DFT results

| Crystal | Space group | Case | Method | Calculated band gap [eV] |
|---|---|---|---|---|
| ZnCd₇S₈ | No. 156 | - | SG4 | 1.20 |
| CdHgZn2Te2Se2 | P2 | - | PBE0 | 1.71 |
| Zn₂CdTe₃ | No. 157 | - | HSE06 | 1.86 |
| Zr₃S₄Se₂ | No. 12 | - | B3LYP | 1.63 |
| ScAgCr2O8 | I-4m2 | at 2.5 GPa | HSE06 | 1.95 |
| Zn₈S₆SeTe | No. 160 | - | HSEsol | 0.99 |
| ZrCaF₆ | No. 67 | - | HSE06 | 8.65 |
| BaSr3Mg2As2P2 | Cm | - | WC | 0.98 |